Computed values

formula  case  theory  remark  result
amorphous form of InGaZnO₄  O atom (bonded to 2 In and 2 Ga; 2.86 Å from the defect) (the higher in coupling of 2 such) at an O vacancy holding one H (charge -1; as H on metal; the missing O was bonded to 3 In and 1 Zn; nearest metals Zn at 1.5 Å, Zn at 1.7 Å, Zn at 1.8 Å, Zn at 2.4 Å and Zn at 3.2 Å)  LAK on r2SCAN geometries  such values missed their lab check; a learned potential made the glass; metals trap two of the electrons, and in HSE06 such forms are almost never as stable as charge +1; includes a lasting rearrangement of the glass  quadrupole coupling C_Q of ¹⁷O 2.14 MHz
non-crystalline In–Ga–Zn oxide with [In]:[Ga]:[Zn] = 5:1:6  O atom (bonded to 1 In, 1 Ga and 1 Zn at 1.80 to 2.11 Å), pristine structure from quench run 4  r²SCAN  such values missed their lab check; a learned potential made the glass  quadrupole coupling C_Q of ¹⁷O 4.19 MHz; field-gradient asymmetry η 0.55
amorphous In-Ga-Zn oxide (In:Ga:Zn = 1:1:2)  O atom (bonded to 1 In, 1 Ga and 2 Zn; 2.64 Å from the defect) at interstitial H (charge -1; as H on metal; nearest metals Zn at 1.6 Å, Zn at 1.9 Å, Zn at 2.6 Å, Ga at 2.8 Å and Zn at 3.2 Å)  r²SCAN  such values missed their lab check; a learned potential made the glass; usually not the lowest form at this charge  quadrupole coupling C_Q of ¹⁷O 3.12 MHz; field-gradient asymmetry η 0.84
amorphous form of Ga₂O₃  O atom (bonded to 3 Ga at 1.84 to 1.93 Å), pristine structure from quench run 3  r2SCAN with semicore states  such values missed their lab check; a learned potential made the glass  quadrupole coupling C_Q of ¹⁷O 5.15 MHz
non-crystalline In–Ga–Zn oxide with [In]:[Ga]:[Zn] = 1:3:6  O atom (bonded to 1 In, 1 Ga and 2 Zn; 2.82 Å from the defect) at an O vacancy holding two H (charge 0; as two H on metals; the missing O was bonded to 1 In, 1 Ga and 2 Zn; nearest metals Ga at 1.8 Å, Zn at 1.8 Å, Zn at 2.5 Å, In at 2.9 Å and Zn at 3.5 Å)  LAK on r2SCAN geometries  such values missed their lab check; a learned potential made the glass; includes a lasting rearrangement of the glass  quadrupole coupling C_Q of ¹⁷O 2.48 MHz
non-crystalline In–Ga–Zn oxide with [In]:[Ga]:[Zn] = 3:2:1  O atom (bonded to 4 In; 3.96 Å from the defect) at an O vacancy holding one H (charge -1; as H on metal; the missing O was bonded to 2 In, 1 Ga and 1 Zn; nearest metals Ga at 2.1 Å, In at 2.1 Å, Zn at 2.4 Å, In at 2.5 Å and In at 3.6 Å)  LAK on r2SCAN geometries  such values missed their lab check; a learned potential made the glass; metals trap two of the electrons, and in HSE06 such forms are almost never as stable as charge +1; includes a lasting rearrangement of the glass  quadrupole coupling C_Q of ¹⁷O -1.98 MHz
non-crystalline In–Ga–Zn oxide with [In]:[Ga]:[Zn] = 1:2:1  O atom (bonded to 3 Ga; 2.92 Å from the defect) at an O vacancy (charge +2; the missing O was bonded to 3 Ga; nearest metals Ga at 2.0 Å, Ga at 2.1 Å, Ga at 2.2 Å, Zn at 2.7 Å and Zn at 3.1 Å)  LAK on r2SCAN geometries  such values missed their lab check; a learned potential made the glass  quadrupole coupling C_Q of ¹⁷O 5.54 MHz
non-crystalline In–Ga–Zn oxide with [In]:[Ga]:[Zn] = 2:1:2  O atom (bonded to 1 In and 2 Zn; 3.07 Å from the defect) at an O vacancy holding one H (charge -1; as H on metal; the missing O was bonded to 3 In; nearest metals In at 2.1 Å, In at 2.1 Å, In at 2.2 Å, Ga at 3.3 Å and In at 3.3 Å)  r²SCAN  such values missed their lab check; a learned potential made the glass; metals trap two of the electrons, and in HSE06 such forms are almost never as stable as charge +1  quadrupole coupling C_Q of ¹⁷O 3.80 MHz; field-gradient asymmetry η 0.53